## Nb₄FeSi in P4/mcc
r²SCAN results
density: 7.79 g/cm³
energy above competing phases: 79 meV/atom
cohesive energy: 6.10 eV/atom
states at Fermi level: 0.91 per eV per atom

## anatase-type TaON
r²SCAN results
density: 8.93 g/cm³
energy above competing phases: 74 meV/atom
cohesive energy: 7.30 eV/atom

## CaBiMg₂₈Cr₂O₃₂ in Cm
HSE06 results
density: 4.04 g/cm³
energy above competing phases: 171 meV/atom

## In₁₇RhSe₂₇ in P1
r2SCAN+rVV10 results
density: 5.92 g/cm³
energy above competing phases: 11 meV/atom
cohesive energy: 3.40 eV/atom

## Ga2Te5 in I4/m
r2SCAN+rVV10 results
density: 5.85 g/cm³
energy above competing phases: -16 meV/atom
cohesive energy: 2.92 eV/atom
experiment: density = 5.85 g/cm³ (tetragonal)

## Rb₃GdBr₆ in C2
r2SCAN+rVV10 results
density: 3.44 g/cm³
energy above competing phases: 70 meV/atom
cohesive energy: 3.59 eV/atom

## MnP-type IrSi
r²SCAN results
density: 12.95 g/cm³
cohesive energy: 6.63 eV/atom
states at Fermi level: 0.349 per eV per atom
experiment: density = 13.067 g/cm³ (MnP type, X-ray density)

## D022 TaAl3 in I4/mmm
r²SCAN results
density: 6.95 g/cm³
energy above competing phases: -119 meV/atom
cohesive energy: 5.05 eV/atom
states at Fermi level: 0.16 per eV per atom
experiment: density = 6.9 g/cm³, cohesive energy = 4.79 eV per atom (DO22, derived from heat of formation)

## BaNd2S4 in I-42d
HSE06 results
density: 5.35 g/cm³
energy above competing phases: 56 meV/atom
experiment: BaNd2S4 (CaFe2O4 type, Pnma): density = 4.83 g/cm³ (X-ray density)

## CaCdPb in P-62m
r²SCAN results
density: 7.18 g/cm³
energy above competing phases: 8 meV/atom
cohesive energy: 2.50 eV/atom
states at Fermi level: 0.18 per eV per atom

## Ag₂ZnSnTeSe₃ in Cm
r2SCAN+rVV10 results
density: 5.83 g/cm³
energy above competing phases: 62 meV/atom
cohesive energy: 3.10 eV/atom
states at Fermi level: 0.00 per eV per atom

## corundum-type Cr₂O₃
r²SCAN results
density: 5.24 g/cm³
cohesive energy: 5.53 eV/atom
experiment: density = 5.21 g/cm³ (corundum), cohesive energy = 2680.4 kJ/mol, or 5.5561 eV per atom (298.15 K, atomisation enthalpy at 298 K)

## SbBO3 in C2/c
r2SCAN+rVV10 results
density: 4.40 g/cm³
energy above competing phases: 87 meV/atom
cohesive energy: 5.43 eV/atom

## ScTaN₂ in R-3m, no spin
r²SCAN results
density: 9.74 g/cm³
cohesive energy: 7.11 eV/atom
states at Fermi level: 0.309 per eV per atom

## Sr₂₃LuSn₄O₃₂ in Cmmm
r2SCANh results
density: 5.13 g/cm³
energy above competing phases: 63 meV/atom

## LaAg2Cd in Fm-3m
r²SCAN results
density: 8.30 g/cm³
energy above competing phases: 44 meV/atom
cohesive energy: 2.95 eV/atom
states at Fermi level: 1.09 per eV per atom

## Sr2Mg13Zn4 in C2/m
r2SCAN+rVV10 results
density: 2.91 g/cm³
energy above competing phases: 8 meV/atom
cohesive energy: 1.89 eV/atom
states at Fermi level: 0.38 per eV per atom

## Mg₂VN₃ in Cmc2₁
r2SCAN+rVV10 results
density: 3.29 g/cm³
energy above competing phases: -100 meV/atom
cohesive energy: 5.02 eV/atom

## perovskite CaSnO₃
r²SCAN results
density: 5.55 g/cm³
energy above competing phases: -23 meV/atom
cohesive energy: 5.25 eV/atom
experiment: density = 5.572 g/cm³ (perovskite type, X-ray cell volume)

## Sc2PdAl in P4/mmm
r²SCAN results
density: 4.99 g/cm³
energy above competing phases: 19 meV/atom
cohesive energy: 4.63 eV/atom
states at Fermi level: 0.40 per eV per atom

## Ba₂CaUO₆ in P2₁/c
r²SCAN results
density: 6.58 g/cm³
energy above competing phases: -52 meV/atom
cohesive energy: 6.26 eV/atom

## NiZr₂₄W₇N₄₈ in Cm
r²SCAN results
density: 7.03 g/cm³
cohesive energy: 6.68 eV/atom

## Mg₃HgTe₄ in I-42m
r2SCAN+rVV10 results
density: 4.81 g/cm³
energy above competing phases: 10 meV/atom
cohesive energy: 2.81 eV/atom

## YZrCo₆ in R3m
r²SCAN results
density: 7.94 g/cm³
energy above competing phases: 84 meV/atom
cohesive energy: 4.86 eV/atom
states at Fermi level: 1.15 per eV per atom